A (001) slab of Mn3Co2 (C2/m, no. 12) (thickness t = 11.6 Å) was studied in DFT-PBEsol (remark: doubtful), where its surface energy equals 3.46 J/m².
Within r2SCAN+rVV10, Ni incorporated on the Ga sublattice in 2H beta-GaSe (1 out of 16) is found to have a net spin moment of the cell of 1 μB and a largest spin moment on one atom of 0.809 μB.